First-principles data

Crystal	Space group	Method	Wavelength of the reflectance dip [nm]	dip reflectivity R_dip [%]
InSnSe2	I4mm	r²SCAN+rVV10	600	38